First-principles data

Hf2ZrTiN4 [P2/m] / PBEsol / volume: 11.0 Å³/atom
SrAlGe [P-6m2] / r2SCAN / volume: 25.4 Å³/atom